Task: estimate the DFT (r2SCAN) result for Sr4CaCdPNBi2 (P4mm, No. 99).
Answer: VRH shear modulus G 25.71 GPa, Hill-averaged Young's modulus 63.94 GPa, maximum zone-centre phonon frequency ω_max of the modelled cell 562.9 cm-1, Poisson's ratio νH in the Hill approximation 0.243, longitudinal acoustic velocity (polycrystalline average) 3.796 km/s and polycrystalline transverse sound velocity 2.211 km/s

Task: estimate the r2SCAN+SOC result for TcRb2Cl2I4 (1 1 0) (C2/m, No. 12) (d_slab = 6.1 Å).
Answer: workfunction 5.37 eV